Calculated properties

1. YPtZnAl2 (100) (I4mm, #107), thickness t = 10.2 Å: HSE06 (remark: doubtful: it includes the strain energy of another functional's geometry) surface energy per unit area 1.46 J/m^2